Calculated properties

| Compound | System | Method | Remark | Surface stress along the cell's 6.40 Å edge (positive if tensile) [N/m] | Surface stress perpendicular to the cell's 6.40 Å edge (positive if tensile) [N/m] | Magnitude of the shear surface stress along the cell's 6.40 Å edge [N/m] |
|---|---|---|---|---|---|---|
| a free-standing (110) film of 4 cation layers cut from rutile (P42/mnm) SnO2 | 2×1 cell, with 1 × (O replaced by 2 Cl) on each face per 43 Å² cell | r2SCAN+rVV10 | not checked against measurements | -0.05 | -0.67 | 0.00 |